Calculated properties

| formula | symmetry | method | magnetocrystalline anisotropy K [MJ/m³] | magnetocrystalline anisotropy energy [meV per magnetic atom] |
|---|---|---|---|---|
| hexagonal Hf₃Zr₃FeAl₂ | P6̄2m | r2SCAN+SOC | 0.68 | 0.76 |